[rev-vdW-DF2] one zinc atom incorporated on the silicon sublattice of NiSi at 4.9 Å below the Ni/Si-terminated (111) face, unit cell with b < a < c (remark: this method missed its lab check on pure metals): E_f(Zn_Si) with respect to solid Zn and Si = 0.66 eV
[r2SCAN+rVV10 on rescaled rev-vdW-DF2 geometries] one Sb atom replacing one Si atom 4.4 Å under the Si-terminated (112) face of MoSi2 in its tetragonal form (remark: the same calculation in rev-vdW-DF2 missed its lab check on pure metals): E_form(Sb_Si) with respect to SbH3(g) − 3/2 H2(g) and solid Si = 0.48 eV